First-principles data

AgPd2V (P4/mmm) by DFT (LDA) → elastic constant C13 158.0 GPa, elastic constant C33 267.4 GPa, elastic constant C44 88.48 GPa, Poisson's ratio (Hill average) 0.338, longitudinal speed of sound in a polycrystal 5.190 km/s, transverse speed of sound in a polycrystal 2.568 km/s
Pd8CuCo (Cmmm) by PBEsol+SOC → net magnetic moment 0.41 μB/atom